Sc8Ge3PSe4 [R-3m, #166] by r²SCAN -> free-carrier plasma frequency 2.93 eV, Fermi velocity v_F (rms) 6.02 ×10⁵ m/s, bulk resistivity × electron mean free path 35.1 ×10⁻¹⁶ Ω m², lowest free-carrier plasma energy 2.85 eV, Drude plasma energy (maximum over directions) 2.97 eV, ρλ along the most favorable axis 34.1 ×10⁻¹⁶ Ω m²
ZrNbB4 [Immm, #71] by r²SCAN -> free-carrier plasma frequency 6.70 eV, Fermi velocity v_F (rms) 8.34 ×10⁵ m/s, bulk resistivity × electron mean free path 9.61 ×10⁻¹⁶ Ω m², lowest free-carrier plasma energy 6.24 eV, Drude plasma energy (maximum over directions) 7.12 eV, ρλ along the most favorable axis 8.88 ×10⁻¹⁶ Ω m²
Cu6Zn5Si [Cmmm, #65] by r²SCAN -> free-carrier plasma frequency 7.65 eV, Fermi velocity v_F (rms) 11.8 ×10⁵ m/s, bulk resistivity × electron mean free path 10.3 ×10⁻¹⁶ Ω m², lowest free-carrier plasma energy 6.99 eV, Drude plasma energy (maximum over directions) 8.28 eV, ρλ along the most favorable axis 8.73 ×10⁻¹⁶ Ω m²
BiRh3Te5 [P2/m, #10] by r²SCAN -> free-carrier plasma frequency 2.92 eV, Fermi velocity v_F (rms) 3.82 ×10⁵ m/s, bulk resistivity × electron mean free path 23.7 ×10⁻¹⁶ Ω m², lowest free-carrier plasma energy 2.36 eV, Drude plasma energy (maximum over directions) 3.38 eV, ρλ along the most favorable axis 18.7 ×10⁻¹⁶ Ω m²
Dy3Ir3Ga8 [Immm] by r²SCAN -> free-carrier plasma frequency 2.89 eV, Fermi velocity v_F (rms) 3.61 ×10⁵ m/s, bulk resistivity × electron mean free path 23.4 ×10⁻¹⁶ Ω m², lowest free-carrier plasma energy 2.16 eV, Drude plasma energy (maximum over directions) 3.20 eV, ρλ along the most favorable axis 19.7 ×10⁻¹⁶ Ω m²
CaYPt2In4 [Amm2, #38] by r²SCAN -> free-carrier plasma frequency 4.34 eV, Fermi velocity v_F (rms) 6.24 ×10⁵ m/s, bulk resistivity × electron mean free path 17.3 ×10⁻¹⁶ Ω m², lowest free-carrier plasma energy 4.02 eV, Drude plasma energy (maximum over directions) 4.68 eV, ρλ along the most favorable axis 15.2 ×10⁻¹⁶ Ω m²
LaScPd2 [P4/mmm, #123] by r²SCAN -> free-carrier plasma frequency 5.27 eV, Fermi velocity v_F (rms) 4.93 ×10⁵ m/s, bulk resistivity × electron mean free path 9.16 ×10⁻¹⁶ Ω m², lowest free-carrier plasma energy 4.68 eV, Drude plasma energy (maximum over directions) 5.55 eV, ρλ along the most favorable axis 8.39 ×10⁻¹⁶ Ω m²
Mg3IrPt2In3 [P-62m, #189] by r²SCAN -> free-carrier plasma frequency 4.47 eV, Fermi velocity v_F (rms) 6.49 ×10⁵ m/s, bulk resistivity × electron mean free path 17.4 ×10⁻¹⁶ Ω m², lowest free-carrier plasma energy 3.95 eV, Drude plasma energy (maximum over directions) 4.71 eV, ρλ along the most favorable axis 17.0 ×10⁻¹⁶ Ω m²
Nb3NiSi3 [C2/m, #12] by r²SCAN -> free-carrier plasma frequency 2.77 eV, Fermi velocity v_F (rms) 2.88 ×10⁵ m/s, bulk resistivity × electron mean free path 20.4 ×10⁻¹⁶ Ω m², lowest free-carrier plasma energy 2.44 eV, Drude plasma energy (maximum over directions) 3.00 eV, ρλ along the most favorable axis 16.3 ×10⁻¹⁶ Ω m²
MnFe14Ge [Cmmm, #65] by r²SCAN -> free-carrier plasma frequency 4.01 eV, Fermi velocity v_F (rms) 3.36 ×10⁵ m/s, bulk resistivity × electron mean free path 12.7 ×10⁻¹⁶ Ω m², lowest free-carrier plasma energy 3.80 eV, Drude plasma energy (maximum over directions) 4.38 eV, ρλ along the most favorable axis 9.86 ×10⁻¹⁶ Ω m²
Ba2AgZn3Ga4 [P-4m2, #115] by r²SCAN -> free-carrier plasma frequency 4.69 eV, Fermi velocity v_F (rms) 6.14 ×10⁵ m/s, bulk resistivity × electron mean free path 14.7 ×10⁻¹⁶ Ω m², lowest free-carrier plasma energy 3.91 eV, Drude plasma energy (maximum over directions) 5.03 eV, ρλ along the most favorable axis 12.4 ×10⁻¹⁶ Ω m²
Sr2Pd5P2 [P4/mmm] by r²SCAN -> free-carrier plasma frequency 3.21 eV, Fermi velocity v_F (rms) 4.52 ×10⁵ m/s, bulk resistivity × electron mean free path 24.1 ×10⁻¹⁶ Ω m², lowest free-carrier plasma energy 3.16 eV, Drude plasma energy (maximum over directions) 3.30 eV, ρλ along the most favorable axis 23.4 ×10⁻¹⁶ Ω m²
Hg2CuTi-type Fe2CrGa by r²SCAN -> free-carrier plasma frequency 4.22 eV, Fermi velocity v_F (rms) 3.27 ×10⁵ m/s, bulk resistivity × electron mean free path 11.4 ×10⁻¹⁶ Ω m², current spin polarization 50 %
CaTiPt2 [P4/mmm, #123] by r²SCAN -> free-carrier plasma frequency 4.71 eV, Fermi velocity v_F (rms) 4.86 ×10⁵ m/s, bulk resistivity × electron mean free path 12.2 ×10⁻¹⁶ Ω m², lowest free-carrier plasma energy 3.35 eV, Drude plasma energy (maximum over directions) 5.26 eV, ρλ along the most favorable axis 10.7 ×10⁻¹⁶ Ω m²
YZnSn2 [P4/nmm] by r²SCAN -> free-carrier plasma frequency 5.19 eV, Fermi velocity v_F (rms) 8.01 ×10⁵ m/s, bulk resistivity × electron mean free path 15.7 ×10⁻¹⁶ Ω m², lowest free-carrier plasma energy 3.90 eV, Drude plasma energy (maximum over directions) 5.72 eV, ρλ along the most favorable axis 13.4 ×10⁻¹⁶ Ω m²
Ti4Fe2Ga5 [P2/m] by r²SCAN -> free-carrier plasma frequency 3.21 eV, Fermi velocity v_F (rms) 3.58 ×10⁵ m/s, bulk resistivity × electron mean free path 18.4 ×10⁻¹⁶ Ω m², lowest free-carrier plasma energy 2.30 eV, Drude plasma energy (maximum over directions) 4.25 eV, ρλ along the most favorable axis 11.2 ×10⁻¹⁶ Ω m²
Bi2ZnNiO6 [P21/c, #14] by r2SCAN+U -> free-carrier plasma frequency 0.29 eV, Fermi velocity v_F (rms) 1.01 ×10⁵ m/s, bulk resistivity × electron mean free path 650 ×10⁻¹⁶ Ω m², lowest free-carrier plasma energy 0.24 eV, Drude plasma energy (maximum over directions) 0.33 eV, ρλ along the most favorable axis 547 ×10⁻¹⁶ Ω m²
Y2Ir12Si7 [P-3] by r²SCAN -> free-carrier plasma frequency 1.98 eV, Fermi velocity v_F (rms) 3.02 ×10⁵ m/s, bulk resistivity × electron mean free path 41.2 ×10⁻¹⁶ Ω m², lowest free-carrier plasma energy 1.67 eV, Drude plasma energy (maximum over directions) 2.48 eV, ρλ along the most favorable axis 28.2 ×10⁻¹⁶ Ω m²
Ba2Zn2Ge [C2/m, #12] by r²SCAN -> free-carrier plasma frequency 1.99 eV, Fermi velocity v_F (rms) 3.19 ×10⁵ m/s, bulk resistivity × electron mean free path 43.2 ×10⁻¹⁶ Ω m², lowest free-carrier plasma energy 1.36 eV, Drude plasma energy (maximum over directions) 2.38 eV, ρλ along the most favorable axis 32.6 ×10⁻¹⁶ Ω m²
La5Ag4Ga [P4/mmm] by r²SCAN -> free-carrier plasma frequency 3.71 eV, Fermi velocity v_F (rms) 4.31 ×10⁵ m/s, bulk resistivity × electron mean free path 17.0 ×10⁻¹⁶ Ω m², lowest free-carrier plasma energy 3.14 eV, Drude plasma energy (maximum over directions) 3.97 eV, ρλ along the most favorable axis 15.4 ×10⁻¹⁶ Ω m²
Ba4SI4 [C2/m, #12] by r2SCAN+rVV10 -> free-carrier plasma frequency 2.21 eV, Fermi velocity v_F (rms) 3.85 ×10⁵ m/s, bulk resistivity × electron mean free path 40.9 ×10⁻¹⁶ Ω m², lowest free-carrier plasma energy 1.28 eV, Drude plasma energy (maximum over directions) 2.66 eV, ρλ along the most favorable axis 28.8 ×10⁻¹⁶ Ω m²
Ca8PtAg2 [Cm, #8] by r²SCAN -> free-carrier plasma frequency 2.64 eV, Fermi velocity v_F (rms) 3.56 ×10⁵ m/s, bulk resistivity × electron mean free path 26.9 ×10⁻¹⁶ Ω m², lowest free-carrier plasma energy 2.20 eV, Drude plasma energy (maximum over directions) 2.90 eV, ρλ along the most favorable axis 24.2 ×10⁻¹⁶ Ω m²
MgPt2Ga [I4/mmm, #139] by r²SCAN -> free-carrier plasma frequency 7.01 eV, Fermi velocity v_F (rms) 11.9 ×10⁵ m/s, bulk resistivity × electron mean free path 12.2 ×10⁻¹⁶ Ω m², lowest free-carrier plasma energy 5.44 eV, Drude plasma energy (maximum over directions) 9.40 eV, ρλ along the most favorable axis 6.81 ×10⁻¹⁶ Ω m²
VFe4Pd15 [P4/mmm, #123] by r²SCAN -> free-carrier plasma frequency 3.15 eV, Fermi velocity v_F (rms) 3.26 ×10⁵ m/s, bulk resistivity × electron mean free path 19.5 ×10⁻¹⁶ Ω m², lowest free-carrier plasma energy 1.93 eV, Drude plasma energy (maximum over directions) 3.61 eV, ρλ along the most favorable axis 15.6 ×10⁻¹⁶ Ω m²
La2Rh3GaSi4 [P-4m2, #115] by r²SCAN -> free-carrier plasma frequency 4.20 eV, Fermi velocity v_F (rms) 4.88 ×10⁵ m/s, bulk resistivity × electron mean free path 14.2 ×10⁻¹⁶ Ω m², lowest free-carrier plasma energy 2.52 eV, Drude plasma energy (maximum over directions) 4.83 eV, ρλ along the most favorable axis 11.2 ×10⁻¹⁶ Ω m²
Tm5Ge3C [P63/mcm, #193] by r²SCAN -> free-carrier plasma frequency 2.03 eV, Fermi velocity v_F (rms) 2.26 ×10⁵ m/s, bulk resistivity × electron mean free path 29.5 ×10⁻¹⁶ Ω m², lowest free-carrier plasma energy 1.26 eV, Drude plasma energy (maximum over directions) 3.03 eV, ρλ along the most favorable axis 14.5 ×10⁻¹⁶ Ω m²
ScAu [Pm-3m] by r²SCAN -> free-carrier plasma frequency 5.90 eV, Fermi velocity v_F (rms) 6.67 ×10⁵ m/s, bulk resistivity × electron mean free path 9.70 ×10⁻¹⁶ Ω m²
FeCo6Ga3 [P21/m, #11] by r²SCAN -> free-carrier plasma frequency 4.43 eV, Fermi velocity v_F (rms) 5.73 ×10⁵ m/s, bulk resistivity × electron mean free path 16.8 ×10⁻¹⁶ Ω m², lowest free-carrier plasma energy 4.10 eV, Drude plasma energy (maximum over directions) 4.74 eV, ρλ along the most favorable axis 14.4 ×10⁻¹⁶ Ω m²
VAgAu4 [Pmmm] by r²SCAN -> free-carrier plasma frequency 3.94 eV, Fermi velocity v_F (rms) 4.79 ×10⁵ m/s, bulk resistivity × electron mean free path 16.9 ×10⁻¹⁶ Ω m², lowest free-carrier plasma energy 3.79 eV, Drude plasma energy (maximum over directions) 4.13 eV, ρλ along the most favorable axis 14.1 ×10⁻¹⁶ Ω m²
Ta5Al3C [P63/mcm] by r²SCAN -> free-carrier plasma frequency 2.89 eV, Fermi velocity v_F (rms) 4.06 ×10⁵ m/s, bulk resistivity × electron mean free path 26.2 ×10⁻¹⁶ Ω m², lowest free-carrier plasma energy 2.39 eV, Drude plasma energy (maximum over directions) 3.68 eV, ρλ along the most favorable axis 16.9 ×10⁻¹⁶ Ω m²
Rh5Pt12Ag [C2/m, #12] by r²SCAN -> free-carrier plasma frequency 4.72 eV, Fermi velocity v_F (rms) 3.28 ×10⁵ m/s, bulk resistivity × electron mean free path 8.60 ×10⁻¹⁶ Ω m², lowest free-carrier plasma energy 4.11 eV, Drude plasma energy (maximum over directions) 5.06 eV, ρλ along the most favorable axis 7.63 ×10⁻¹⁶ Ω m²
ThCd2Pb [P4/mmm, #123] by r²SCAN -> free-carrier plasma frequency 5.09 eV, Fermi velocity v_F (rms) 7.21 ×10⁵ m/s, bulk resistivity × electron mean free path 14.5 ×10⁻¹⁶ Ω m², lowest free-carrier plasma energy 4.99 eV, Drude plasma energy (maximum over directions) 5.13 eV, ρλ along the most favorable axis 13.8 ×10⁻¹⁶ Ω m²